BaSr8Ca4, (100) film, about 7 Å thick (on the ordered crystal's own axes), with Eu for the outermost Ca / HSE / DOS near E$_{F}$ (about ±0.2 eV) 0.809 states/eV per atom / degree of spin polarisation around E$_{F}$ 10.28 % / maximum atom-resolved spin moment 7.207 μ_B
Ti2Ge (P4/nmm), (100) surface, 11.0 Å film / r²SCAN / DOS near E$_{F}$ (about ±0.2 eV) 1.198 states/eV per atom
monoclinic Pd$_{8}$As$_{2}$P(100) slab (#12), 13.5 Å thick film / r²SCAN / DOS near E$_{F}$ (about ±0.2 eV) 0.434 states/eV per atom
rhombohedral NaTbSe$_{2}$ (#166) / TM / DOS near E$_{F}$ (about ±0.2 eV) 1.464 states/eV per atom / ⟨v$_{F}$⟩ 0.416 10⁵ m/s / degree of spin polarisation around E$_{F}$ -100 % / maximum atom-resolved spin moment 5.737 μ_B
orthorhombic MgNi$_{2}$H$_{3}$(110) slab (#64), 9.9 Å thick film / r²SCAN / DOS near E$_{F}$ (about ±0.2 eV) 0.248 states/eV per atom
tetragonal CaRhIrSn$_{2}$ (#129) / r2SCAN+rVV10 / DOS near E$_{F}$ (about ±0.2 eV) 0.486 states/eV per atom
tetragonal ordered Zr$_{0.5}$Ti$_{0.5}$Pd(110) slab (#123), 10.8 Å thick film / r2SCAN-L / DOS near E$_{F}$ (about ±0.2 eV) 1.051 states/eV per atom
trigonal CoPt(10$\bar{1}$0) slab (#164), 9.2 Å thick film / HSE (remark: doubtful: the cells may differ in a second way, such as a distortion that only some of them made, so their differences needn't come from the stated change) / DOS near E$_{F}$ (about ±0.2 eV) 0.368 states/eV per atom / degree of spin polarisation around E$_{F}$ -23.47 % / maximum atom-resolved spin moment 2.262 μ_B
rhombohedral In$_{3}$Se$_{2}$(10$\bar{1}$1) slab (#166), 7.0 Å thick film / TM / DOS near E$_{F}$ (about ±0.2 eV) 0.497 states/eV per atom
trigonal CoPdNi$_{4}$(11$\bar{2}$0) slab (#156), 6.3 Å thick film / AM05 / DOS near E$_{F}$ (about ±0.2 eV) 1.570 states/eV per atom / degree of spin polarisation around E$_{F}$ -74.26 % / maximum atom-resolved spin moment 1.928 μ_B
Tc$_{2}$P$_{3}$, (100)-oriented film, thickness of about 10 Å, with substitution of the outermost P by As / r²SCAN / DOS near E$_{F}$ (about ±0.2 eV) 0.591 states/eV per atom
trigonal YGa$_{3}$Al$_{2}$(11$\bar{2}$0) slab (#164), 11.3 Å thick film / vdW-DF-C09 / DOS near E$_{F}$ (about ±0.2 eV) 0.527 states/eV per atom
hexagonal RuCoNi$_{2}$(11$\bar{2}$0) slab (#187), 3.8 Å thick film / BEEF-vdW / DOS near E$_{F}$ (about ±0.2 eV) 1.675 states/eV per atom / degree of spin polarisation around E$_{F}$ -50.66 % / maximum atom-resolved spin moment 1.905 μ_B
PdAuAgIn (I-4m2), (100) surface, 10.4 Å film / optPBE-vdW (remark: doubtful) / DOS near E$_{F}$ (about ±0.2 eV) 0.385 states/eV per atom
monoclinic Cr$_{3}$Rh$_{4}$(001) slab (#12), 11.6 Å thick film / r²SCAN / DOS near E$_{F}$ (about ±0.2 eV) 1.241 states/eV per atom
tetragonal Ta$_{2}$WB$_{2}$(100) slab (#127), 18.2 Å thick film / r2SCAN+SOC / DOS near E$_{F}$ (about ±0.2 eV) 0.315 states/eV per atom